crystal; system; method; remark; result
adsorbate-free rutile-type GeO2(110); ordered monolayer of the sulfonic acid C8H18O3S (R-SO3H → RSO3* + H*, R = octyl, H* on a surface anion); optB88-vdW on rev-vdW-DF2 geometries; "this kind of calculation missed its lab check; sensitive to the slab's thickness; at one density or more, not every molecule is bonded to the surface"; optimal packing density among 2.8, 3.74 and 4.2 (lowest energy per molecule) 2.80 molecules/nm²
uncoated W2N(001) in the tetragonal β-Mo2N structure type; ordered monolayer of the amine C18H39N (R-NH2 → RNH2*, R = octadecyl); optB88-vdW on rev-vdW-DF2 geometries; this kind of calculation missed its lab check; optimal packing density in terms of energy per molecule, comparing 3.64 and 5.46 3.64 molecules/nm²
Mo(110) (clean surface); ordered monolayer of the phosphonic acid C11H26NO3P (R-PO(OH)2 → RPO3H* + ½ H2, R = 11-aminoundecyl); rev-vdW-DF2; this kind of calculation missed its lab check; optimal packing density among 3.58, 4.09 and 4.77 (lowest energy per molecule) 4.77 molecules/nm²
Ni(111) (clean surface); ordered monolayer of the phosphonic acid C7H9O3P (R-PO(OH)2 → RPO3H* + ½ H2, R = benzyl); optB88-vdW on rev-vdW-DF2 geometries; this kind of calculation missed its lab check; optimal packing density among 3.21, 3.85 and 4.81 (lowest energy per molecule) 3.21 molecules/nm²
hydroxylated rutile SnO2(110), with 4.7 terminal OH and 4.7 bridging OH per nm²; ordered monolayer of the aminosilane C14H16F17NSi (O-H* + R-SiMe2(NMe2) → O-SiMe2R* + HNMe2, R = 1H,1H,2H,2H-perfluorodecyl); optB88-vdW on rev-vdW-DF2 geometries; "this kind of calculation missed its lab check; sensitive to the slab's thickness"; optimal packing density in terms of energy per molecule, comparing 2.33 and 3.11 2.33 molecules/nm²
bare m-ZrO2(001) surface; ordered monolayer of the amine C8H19N (R-NH2 → RNH2*, R = octyl); optB88-vdW on rev-vdW-DF2 geometries; "this kind of calculation missed its lab check; at one density or more, includes a rearrangement of the surface"; optimal packing density in terms of energy per molecule, comparing 2.48 and 3.73 2.48 molecules/nm²
Al(111) (clean surface); ordered monolayer of the phosphonic acid C12H27O3P (R-PO(OH)2 → RPO3H* + ½ H2, R = dodecyl); optB88-vdW on rev-vdW-DF2 geometries; this kind of calculation missed its lab check; optimal packing density among 3.63, 4.15 and 4.84 (lowest energy per molecule) 3.63 molecules/nm²
bare w-ZnO(10-10); ordered monolayer of the sulfonic acid C8H18O3S (R-SO3H → RSO3* + H*, R = octyl, H* on a surface anion); BEEF-vdW on rev-vdW-DF2 geometries; this kind of calculation missed its lab check; optimal packing density among 2.39, 2.98 and 3.98 (lowest energy per molecule) 2.98 molecules/nm²
Cu(100) (clean surface); ordered monolayer of the amine C10H6F17N (R-NH2 → RNH2*, R = 1H,1H,2H,2H-perfluorodecyl); r²SCAN+rVV10 on rev-vdW-DF2 geometries; this kind of calculation missed its lab check; optimal packing density among 2.25, 2.63 and 3.16 (lowest energy per molecule) 2.25 molecules/nm²
bare α-Al2O3(1-102); ordered monolayer of the sulfonic acid C18H38O3S (R-SO3H → RSO3* + H*, R = octadecyl, H* on a surface anion); r²SCAN+rVV10 on rev-vdW-DF2 geometries; this kind of calculation missed its lab check; optimal packing density in terms of energy per molecule, comparing 2.74 and 4.11 4.11 molecules/nm²
unfunctionalized NiAl(110); ordered monolayer of the carboxylic acid C3H6O2 (R-COOH → RCOO* + ½ H2, R = ethyl); rev-vdW-DF2; this kind of calculation missed its lab check; optimal packing density in terms of energy per molecule, comparing 3.46 and 4.33 4.33 molecules/nm²